Simulation summary

TeSe3O8 [Pm]
functional: HSE06+D3
density: 4.543 g/cm³
mean distance to the nearest neighbour: 1.704 Å
lattice constant a: 4.520 Å
lattice constant b: 5.117 Å
β of the conventional cell: 90.49 °
mean distance from Se to its 3 nearest neighbours: 1.730 Å

CuInAl [Ima2], Zn substituting for Al, 25% Zn
functional: DFT (r2SCAN)
density of states within about 0.4 eV of the Fermi level: 0.308 states/eV per atom

cubic Rh4LaMg [F-43m], neutral Va(Rh), 24 atoms/cell
functional: hybrid DFT (HSE06)
density of states within about 0.4 eV of the Fermi level: 0.626 states/eV per atom

tetragonal Ga2PdSc3 [P4/mmm]
functional: hybrid DFT (HSE06)
volume: 18.5 Å³ per atom

Ni7RhAl8 [Fd-3m], far pair
functional: r²SCAN+rVV10
density of states within about 0.4 eV of the Fermi level: 0.430 states/eV per atom

AlRu4Ti3, (100) thin film, thickness ≈ 9 Å, indexed as {110} in the underlying cubic cell, Ir substituted for the outermost Al
functional: v2-sregTM
work function: 4.76 eV

cubic ordered Si0.5Ge0.5C2N4 [P-43m]
functional: TPSS
volume: 22.5 Å³ per atom

monoclinic gallium orthovanadate (GaVO4) [C2/m], (001) slab, thickness t = 12.4 Å
functional: hybrid DFT (HSE06)
electron affinity: 4.21 eV

rhombohedral TiSe2O6 [R3], vanadium dopant on a Ti site, site fraction 1/4
functional: HSE06+D3(BJ)
remark: doubtful: it includes the strain energy of another functional's geometry
substitution energy: 2.35 eV

W2OsTe4 [P-1]
functional: CAM-B3LYP
remark: doubtful: the step to a band edge, which was taken from another method's bands, may not hold here
calculated band gap: 3.11 eV

ordered Hf0.5Zr0.5STe, Nb(Hf) in a sheet, site fraction 1/6
functional: DFT (PBEsol)
work function: 4.99 eV

monoclinic ordered Ga0.75Al1.25NP [Pm], neutral Va(P) (site 1 of 4), 32 atoms/cell
functional: DFT (r2SCAN)
mean outward shift of the defect site's first shell of neighbours: -0.145 Å
largest shift of a host atom: 0.345 Å

Ba5AuAg4 [P4/mmm], (110) surface, 5.6 Å film
functional: DFT (PBEsol)
surface energy: 0.43 J/m²

AgSn2Sb3 [Cc], In substituting for Sn (site 2 of 2), 1 in 12
functional: DFT (PBEsol)
density of states within about 0.4 eV of the Fermi level: 0.209 states/eV per atom

monoclinic ULi2Br6 [C2/m]
functional: PBEsol+U
largest spin moment on one atom: 2.077 μB

(010)-oriented orthorhombic AlIn2NP2 surface [Imm2], thickness t = 9.8 Å
functional: DFT-LDA
ionization potential: 4.66 eV

WRu5Si4 [P4/mmm]
functional: optPBE-vdW
density of states within about 0.4 eV of the Fermi level: 0.313 states/eV per atom

trigonal Al6Cu3Co [P3m1]
functional: TM
density of states within about 0.4 eV of the Fermi level: 0.209 states/eV per atom

monoclinic Ge4Si3 [Cm], In(Ge) (site 6 of 8), site fraction 1/24
functional: DFT (r2SCAN)
lattice constant a: 17.23 Å
lattice constant b: 3.944 Å
lattice constant c: 9.674 Å
mean distance from the doped site to its 4 nearest neighbours: 2.556 Å
change in volume per atom: 1.081 %

hexagonal Ni12Ca2P7 [P-6], Te(P) (9-fold site), site fraction 1/14
functional: DFT (PBEsol)
substitution energy: 1.84 eV

LiAlP2S6 [C2/c], sheet, 2 layers
functional: HSE06+D3
cleavage energy: 0.20 J/m²

rhombohedral BiY2Te [R-3m], neutral O(i), pure-element reservoirs, 28-atom supercell
functional: DFT (r2SCAN)
formation energy: -4.36 eV

(11-20)-oriented rhombohedral AcKSeTe surface [R3m], thickness t = 4.6 Å
functional: HSE12
electron affinity: 2.06 eV

(110)-oriented monoclinic Ag3RbSe2 surface [C2/m], thickness t = 8.3 Å
functional: hybrid DFT (HSE06)
surface energy: 0.23 J/m²

(11-20)-oriented rhombohedral AlZnCu2Sc4 surface [R-3m], thickness t = 11.6 Å
functional: DFT (r2SCAN)
mean distance to the nearest neighbour: 2.750 Å
distance between the film's outermost nuclei: 9.718 Å
shortest distance between two atoms: 2.601 Å

monoclinic Sn3GaCuO8 [Cm], neutral Cu(Sn) (site 1 of 2), pure-element reservoirs, 26-atom supercell
functional: hybrid DFT (HSE06)
remark: doubtful: it includes the strain energy of another functional's geometry
formation energy: 4.43 eV

CsBr, (10-10) film, about 13 Å thick, with K for the outermost Cs
functional: DFT-LDA
calculated band gap: 3.94 eV

(11-20)-oriented hexagonal Y4SnC2Bi surface [P-6m2], thickness t = 5.4 Å
functional: hybrid DFT (HSE06)
remark: doubtful: it includes the strain energy of another functional's geometry
surface energy: 1.30 J/m²

cubic TlFrCl3 [Fm-3m]
functional: DFT (r2SCAN)
calculated widest gap near the Fermi level: 1.545 eV
calculated gap between filled and empty levels: 1.254 eV

BaCrSeO6 [C2], neutral O interstitial, 27-atom cell
functional: TPSSh
calculated widest gap near the Fermi level: 1.769 eV
calculated gap between filled and empty levels: 1.769 eV
net spin moment of the cell: 6 μB
largest spin moment on one atom: 2.002 μB

vanadium(IV) selenide (VSe2), neutral Va(Se) in a sheet, supercell of 36 atoms, under vanadium-rich conditions
functional: DFT (PBEsol)
formation energy: 0.68 eV

(101)-oriented tetragonal AlCr surface [P4/nmm], thickness t = 10.6 Å
functional: HSEsol
density of states within about 0.2 eV of the Fermi level: 0.349 states/eV per atom